First-principles data

rev-vdW-DF2 with spin-orbit coupling run on a 4-layer stack of GaS in AbbA BccB CaaC BccB stacking, sites lettered from the bottom, anions in capitals (remark: not checked against measurements) finished: share of the conduction band minimum on layer 1 from the bottom = 21 %, share of the conduction band minimum on layer 2 from the bottom = 31 %, share of the conduction band minimum on layer 3 from the bottom = 29 %, share of the conduction band minimum on layer 4 from the bottom = 18 %